When cubic zinc selenide (under uniaxial strain of +2.4% in the [110] direction) is calculated with PBEsol, the mean electron mass is 0.09 electron masses. Measurements on unstrained ZnSe (zincblende, F-43m) find an electron mass of 0.17 m_e (300 K, density-of-states).
We ran HSE03 on a sheet of PbMnCl2I2 (+1.2% biaxial strain in its plane) and found that its electron affinity is 3.20 eV.
When TiN (titanium nitride) [Fm-3m] (in the unit cell of HfN) is calculated with PBE, the density of states within about 0.2 eV of the Fermi level is 0.572 states/eV per atom and the mean Fermi velocity is 5.575 10⁵ m/s.
We ran PBE on Fe2 Hf1 Si2 [Pbcm] and found that its energy of formation is -0.67 eV per atom.
When ordered BaZr₀.₅Ti₀.₅O₃ [P4/mmm] (under uniaxial strain of -1.2% in the [110] direction) is calculated with PBE, the calculated smallest direct gap is 1.976 eV.
When HgZnSeTe [Pmm2] is calculated with PBE+D3(BJ) (remark: without LO-TO splitting), the top optical phonon is 205 cm⁻¹.
We ran LDA on MgCdSSe [R3m] and found that its elastic constant C33 is 125.7 GPa and its elastic constant C44 is 46.41 GPa.
When ZrMoSiGe [Pmmm] (at 3 GPa) is calculated with PBEsol, the calculated band gap is 0.00 eV.
When Lu5Sn3 [P63/mcm] is calculated with r2SCAN, the elastic constant C44 is 48.62 GPa, the Poisson's ratio (Hill average) is 0.211, the longitudinal speed of sound in a polycrystal is 3.820 km/s, the transverse speed of sound in a polycrystal is 2.311 km/s and the elastic Debye temperature is 256.2 K.
We ran PBEsol on ordered PbZr₀.₅Ti₀.₅O₃ [P4/mmm] (at p = 5 GPa) and found that its lattice constant a is 4.012 Å, its lattice constant c is 7.951 Å, its density is 8.427 g/cm³, its mean distance to the nearest neighbour is 2.123 Å, its shortest distance from Ti to its first shell of neighbours is 1.896 Å and its longest distance from Ti to its first shell of neighbours is 2.006 Å.
We ran PBEsol on CdGa₂S₄ (cadmium thiogallate) [Fd-3m] and found that its elastic constant C44 is 48.63 GPa, its Poisson's ratio (Hill average) is 0.352, its longitudinal speed of sound in a polycrystal is 5.101 km/s, its transverse speed of sound in a polycrystal is 2.436 km/s and its elastic Debye temperature is 301.0 K. When CdGa2S4 (phase not stated) is measured, the Debye temperature is 394 K (100 K, calorimetric, effective value from heat capacity at the stated temperature).
When Ba2 Mn1 O6 V1 [Pmm2] (biaxially strained by +3% in the (001) plane, cell otherwise fixed) is calculated with PBEsol (remark: doubtful), the energy relative to the unstrained cell is 18.60 meV/atom.
When MgGeN₂ (magnesium germanium nitride) [P3m1] (biaxially strained by -2.25% in the (0001) plane, cell otherwise fixed) is calculated with MACE-MPA-0+D3(BJ) (machine-learned potential) (remark: without LO-TO splitting), the top optical phonon is 837 cm⁻¹.
When As1 Hg2 I1 [R3m] is calculated with PBEsol, the density is 7.500 g/cm³, the mean distance to the nearest neighbour is 2.674 Å, the lattice constant a is 4.499 Å, the lattice constant c is 22.85 Å and the mean distance from the I site to its 4 nearest neighbours is 3.126 Å.
When ordered InCl₀.₅I₀.₅ [Amm2] (under uniaxial strain of -1.5% in the [010] direction) is calculated with rev-vdW-DF2, the hole mass (harmonic mean over directions) is 0.329 m_e, the energy relative to the unstrained cell is 0.321 meV/atom and the uniaxial stress, positive in tension is -0.185 GPa.
When Co2 Ni2 Pt1 [R3m] (+1.2% (11-20) biaxial strain) is calculated with PBEsol, the net moment is 0.98 μB per atom.
We ran PET-OMat-S (machine-learned potential) on Mo3 Ru5 [Pmm2] (-3% (001) biaxial strain) and found that its volume is 14.1 Å³ per atom.
When In5P2As3 [Imm2] (+2% biaxial strain in the (010) plane) is calculated with PBE, the volume is 29.1 Å³ per atom.
We ran LDA on K1 O3 Sn1 [P4mm] (+3.6% [100]/[001] shear strain) and found that its density of states within about 0.2 eV of the Fermi level is 0.988 states/eV per atom.
We ran PBE+D3(BJ) on HfZrVTe6 [P3m1] and found that its energy of formation is -0.65 eV per atom.
When Fe7 Mn1 [Cmmm] (-0.5% (010) biaxial strain) is calculated with WC, the density of states within about 0.2 eV of the Fermi level is 0.961 states/eV per atom, the spin polarisation near the Fermi level is 46.99 % and the largest spin moment on one atom is 2.193 μB.
We ran PBEsol on Ge3Si11 [R3m] (+1% uniaxial strain along [0001], other dimensions held) and found that its energy relative to the unstrained cell is 1.085 meV/atom and its uniaxial stress, positive in tension is 1.741 GPa.
When ordered Ba₀.₇₅Ca₀.₂₅Cl₂ [Pm-3m] is calculated with PET-MAD-S 1.6+D3(BJ) (machine-learned potential) (remark: without LO-TO splitting), the top optical phonon is 211 cm⁻¹.
When MgS (magnesium sulfide) [P3m1] is calculated with PBE, the lattice constant a is 4.034 Å, the lattice constant c is 26.24 Å, the density is 2.024 g/cm³, the mean distance to the nearest neighbour is 2.466 Å, the shortest distance from S to its first shell of neighbours is 2.463 Å and the longest distance from S to its first shell of neighbours is 2.471 Å. Experimentally, MgS (Fm-3m) has a density of 2.68 g/cm³ (pycnometry).